Compound & Case & Method & Remark & Result \\
\hline
gas-phase reaction AsH2(iPr) → AsH + C3H8 & - & ωB97M-V & - & magnitude of the transition state's imaginary frequency 587 cm-1; As-H distance in the transition state (breaking bond) 1.623 Å; As-C distance in the transition state (breaking bond) 2.323 Å; C-H distance in the transition state (forming bond) 1.313 Å \\
the gas-phase reaction SeH(iBu) → SeH2 + Me2C=CH2 & - & PBE0-D3(BJ) & - & magnitude of the transition state's imaginary frequency 1612 cm-1; C-H distance in the transition state (breaking bond) 1.277 Å; Se-C distance in the transition state (breaking bond) 2.784 Å; Se-H distance in the transition state (forming bond) 1.991 Å \\
gas-phase reaction SiH4 + H2S → SiH3(SH) + H2 & - & PBE0-D3(BJ) & - & magnitude of the transition state's imaginary frequency 1272 cm-1; S-H distance in the transition state (breaking bond) 1.686 Å; Si-H distance in the transition state (breaking bond) 1.705 Å; H-H distance in the transition state (forming bond) 0.986 Å; Si-S distance in the transition state (forming bond) 2.510 Å \\
the gas-phase reaction TeH(OSiMe3) → Te + SiMe3(OH) & - & PBE0-D3(BJ) & - & magnitude of the transition state's imaginary frequency 1533 cm-1; Te-H distance in the transition state (breaking bond) 1.755 Å; Te-O distance in the transition state (breaking bond) 2.135 Å; O-H distance in the transition state (forming bond) 1.385 Å \\
gas-phase reaction TaBr5 + HF → TaFBr4 + HBr & - & PBE0-D3(BJ) & - & magnitude of the transition state's imaginary frequency 638 cm-1; F-H distance in the transition state (breaking bond) 1.233 Å; Ta-Br distance in the transition state (breaking bond) 2.818 Å; Br-H distance in the transition state (forming bond) 1.626 Å; Ta-F distance in the transition state (forming bond) 2.062 Å \\
gas-phase reaction Rh(MeCp)(CO)2 + H2 → RhH(CO)2 + MeCpH & - & PBE0-D3(BJ) & - & magnitude of the transition state's imaginary frequency 1107 cm-1; H-H distance in the transition state (breaking bond) 1.081 Å; Rh-C distance in the transition state (breaking bond) 2.850 Å; C-H distance in the transition state (forming bond) 1.444 Å; Rh-H distance in the transition state (forming bond) 1.681 Å \\
gas-phase reaction Hdmap → CH3CHCHN(CH3)CH3 + H2O & Hdmap: 1-dimethylamino-2-propanol & PBE0-D3(BJ) & - & magnitude of the transition state's imaginary frequency 2001 cm-1; C-H distance in the transition state (breaking bond) 1.383 Å; C-O distance in the transition state (breaking bond) 1.918 Å; O-H distance in the transition state (forming bond) 1.275 Å \\
gas-phase reaction BH2(OMe) → BH + MeOH & - & PBE0-D3(BJ) & - & magnitude of the transition state's imaginary frequency 1202 cm-1; B-H distance in the transition state (breaking bond) 1.583 Å; B-O distance in the transition state (breaking bond) 1.510 Å; O-H distance in the transition state (forming bond) 1.055 Å \\
gas-phase reaction Ag(NEt2) → Ag(NHEt) + C2H4 & - & PBE0-D3(BJ) & - & magnitude of the transition state's imaginary frequency 1913 cm-1; C-H distance in the transition state (breaking bond) 1.499 Å; N-C distance in the transition state (breaking bond) 1.518 Å; N-H distance in the transition state (forming bond) 1.251 Å \\
gas-phase reaction MoOF3 + SiH4 → Mo(O)HF2 + SiH3F & - & PBE0-D3(BJ) & - & magnitude of the transition state's imaginary frequency 266 cm-1; Si-H distance in the transition state (breaking bond) 1.751 Å; Mo-F distance in the transition state (breaking bond) 2.052 Å; Mo-H distance in the transition state (forming bond) 1.812 Å; F-Si distance in the transition state (forming bond) 1.860 Å \\
gas-phase reaction Mo(acac)3 → Mo(acac)2(CH3) + CH3C(O)CHCO & acac: acetylacetonate & PBE0-D3(BJ) & a bond opens before this saddle, over an unknown barrier & magnitude of the transition state's imaginary frequency 128 cm-1; C-C distance in the transition state (breaking bond) 2.33 Å; Mo-O distance in the transition state (breaking bond) 2.062 Å; Mo-C distance in the transition state (forming bond) 2.241 Å \\
gas-phase reaction Mo(OEt)6 + H2O → Mo(OH)(OEt)5 + EtOH & - & PBE0-D3(BJ) & - & magnitude of the transition state's imaginary frequency 544 cm-1; O-H distance in the transition state (breaking bond) 1.145 Å; Mo-O distance in the transition state (breaking bond) 2.208 Å; O-H distance in the transition state (forming bond) 1.231 Å; Mo-O distance in the transition state (forming bond) 2.213 Å \\